Computed values

With DFT-LDA, we obtain for the Se$_{\mathrm{Sb}}^{0}$ defect (site 3 of 3) in GeBiSb$_3$Se$_7$ (P3m1, trigonal) (pure-element reservoirs, 36-atom supercell) (remark: doubtful: it includes the strain energy of another functional's geometry) an E$_{form}$ of 1.69 eV.
Calculations on the V$_{\mathrm{N}}^{0}$ defect (next to 3 Hf and 3 Ti) in HfTi$_2$N$_3$ (P$\bar{3}$m1, trigonal) (pure-element reservoirs, 24-atom supercell) with DFT (PBE) yield an E$_{form}$ of 2.98 eV.
Calculations on the N$_{\mathrm{i}}^{0}$ defect in GaAlN$_2$ (C222, orthorhombic) (-1.5% biaxial strain in the (110) plane (cubic {100}), 32-atom supercell, referenced to the pure elements) with MACE-MPA-0 (machine-learned potential) yield an E$_{form}$ of 4.06 eV.
Calculations on the V$_{\mathrm{Li}}^{0}$ defect (site 2 of 3) in Li$_6$SiWS$_8$ (P$\bar{4}$2m, tetragonal) (pure-element reservoirs, 32-atom supercell) with r2SCAN+D3(BJ) yield an E$_{form}$ of 2.99 eV.